Calculations on the cubic Laves phase CaPt2 (110) surface (terminated by half a plane of Pt, with CaPt beneath) with DFT (r2SCAN) yield a specific surface energy of 1.48 J/m².

Calculations on the BaRuO4 (011) surface (#14) (O-terminated, with O and BaRu beneath, from the bulk band edges) with DFT (r2SCAN) yield a VBM depth below vacuum of 5.26 eV.

Calculations on the point defect Mg_Ga in GaVO4 (#12) (under the most favorable growth conditions for the defect) with r2SCAN with HSE06 band edges (remark: further charges may be stable) yield a formation energy at the VBM for charge state +1 of 1.61 eV and a formation energy at the VBM for charge state -1 of 2.85 eV.

Calculations on the omega-phase Zr (10-10) surface (Zr-terminated, with Zr beneath) with DFT (r2SCAN) yield a work function of 3.51 eV. As measured, Zr (P63/mmc) has a work function of 4.12 eV (thermionic emission).

With r2SCAN with HSE06 band edges, we obtain for N on S's site in Ag2MgSnS4 (I-4) (in the growth that favours it most) a formation energy at the VBM for charge state +3 of 4.19 eV, a formation energy at the VBM for charge state +2 of 3.87 eV, a formation energy at the VBM for charge state +1 of 4.37 eV, a formation energy at the VBM for charge state 0 of 3.63 eV and a formation energy at the VBM for charge state -1 of 4.50 eV.

With r2SCAN+U+rVV10, we obtain for BeInVF6 (P1) an E_exfol of 15.8 meV Å⁻², a per-atom exfoliation energy of 40 meV per atom, an exfoliation energy E_exf with the layer frozen at its bulk geometry of 25.4 meV Å⁻² and an electrostatic potential step across the monolayer of 1.39 eV.

Calculations on the point defect C_O in Lu2O2(O2) (#12) (Wyck. 4i, x/a = 0.4, y/b = 0, z/c = 0.55) with r2SCAN with HSE06 band edges yield an unpaired-spin count for q = +2 of 0.00, an unpaired-spin count for q = -1 of 1 and an unpaired-spin count for q = -2 of 0.00.

With DFT (r2SCAN), we obtain for the Ba3Pd3In (001) surface (#63) (terminated by half a plane of BaPd, with Ba beneath) a work function of 2.48 eV.

Calculations on the Cu3Nb2O8 (112) surface (#2) (O-terminated, with O beneath) with DFT (r2SCAN) yield an occupied surface-state energy referenced to the valence band top of 0.13 eV, a bulk CBM minus lowest unoccupied surface-state energy of 0.27 eV and a direction-averaged surface stress (tensile positive) of 0.2 N/m.

With hybrid DFT (HSE06), we obtain for the point defect Zn_Cu in CuZn2AlS4 (#121) an ε(0/+) − E_v of 3.04 eV and an E_c − ε(0/+) of 0.04 eV.

Calculations on an Al_Ga-Ga_i pair in GaN with hybrid DFT (HSE06) (remark: Al_Ga–Ga_i(+3) has rearranged away from the named sites) yield a binding energy E_b (positive if bound) for p-type limit, E_F = E_v of 0.54 eV and a binding energy E_b (positive if bound) for E_F = E_v + E_g/2 of 0.54 eV.

Calculations on the BaZr4(PO4)6 (01-12) surface (#148) (P-terminated, with O beneath, from the bulk band edges) with DFT (r2SCAN) yield an electron affinity (EA) of 2.10 eV.

Calculations on the Ag2NiRhF8 (001) surface (#10) (terminated by half a plane of Ag, with 2 F beneath) with DFT (r2SCAN) yield a work function of 6.25 eV.

With hybrid DFT (HSE06), we obtain for the Al2Ge2O7 (11-1) surface (#15) (terminated by 2 O, with AlO beneath, from the bulk band edges) an electron affinity (EA) of 3.37 eV.

Calculations on the (101) surface of Ca3InP3 (Pnma) (ending in Ca over Ca, P and P, from the bulk band edges) with DFT (r2SCAN) yield an electron affinity (EA) of 1.52 eV.

With DFT (r2SCAN), we obtain for a random alloy of Sr0.375Ba0.625Gd2O4 (Pnma) a volume of 15.8 Å³ per atom.

With DFT (r2SCAN), we obtain for Ba3CuRu2O9 (#11) a volume of 13.7 Å³ per atom.

With hybrid DFT (HSE06), we obtain for the point defect Li_Sr in SrMg2As2 (#164) an ε(-/0) − E_v of 0.05 eV and an E_c − ε(-/0) of 1.90 eV.

With r2SCAN with HSE06 band edges, we obtain for the point defect V_Ti in In2Ti2O7 (#12) (remark: further charges may be stable) an ε(-/0) − E_v of 2.47 eV, an E_c − ε(-/0) of 2.39 eV, an ε(2-/-) − E_v of 2.71 eV, an E_c − ε(2-/-) of 2.16 eV, an ε(4-/2-) − E_v of 3.15 eV and an E_c − ε(4-/2-) of 1.72 eV.

Calculations on Si on Sb's site in Ba4Sb6O19 (I23) with r2SCAN with HSE06 band edges (remark: further charges may be stable) yield an unpaired-spin count for q = 0 of 1 and an unpaired-spin count for q = -1 of 0.00.

Calculations on the point defect V_Ca in CaAgScS3 (#11) with r2SCAN with HSE06 band edges (remark: further charges may be stable) yield a ZPL energy for electron capture by the +2 charge state of 1.00 eV and a Franck-Condon shift d_FC for capture of an electron by a center of charge +2 of 1.15 eV.

Calculations on U2O3Br4 (C2/m) with r2SCAN+rVV10 yield a magnitude of the U spin magnetic moment with spin-orbit coupling of 0.84 μ_B.

With r2SCAN+rVV10, we obtain for Pb2CdO2IBr (Cm) a calculated E_g of 2.46 eV.

With r2SCAN with HSE06 band edges, we obtain for the point defect C_N in Zn2AlO2N (#36) (remark: further charges may be stable) an unpaired-spin count for q = +1 of 2, an unpaired-spin count for q = 0 of 1 and an unpaired-spin count for q = -1 of 0.00.